PBE run on VReIrPt (Pmm2), biaxially strained by -3% in the (001) plane finished: longest Pt bond length in the first coordination shell = 2.833 angstrom, lattice strain Δd/d0 of the (001) planes = 2.185 %
PET-OMat-S (machine-learned potential) run on In₂Cu₃Sn₂ (C2/m) (remark: doubtful) finished: softest optical mode frequency at q = 0 (negative if unstable) = 31.09 cm⁻¹
PBE run on TbCo₂Si (Pnma) finished: average volume per atom = 15 Å^3/atom
PW91 run on niobium(IV) oxide, free-standing 2D crystal, uniaxial strain εxx = -1.6%, x ∥ shortest lattice vector (remark: doubtful: the cells may differ in a second way, such as a distortion that only some of them made, so their differences needn't come from the stated change) finished: N(E) within ~0.2 eV of EF = 0.519 states/eV per atom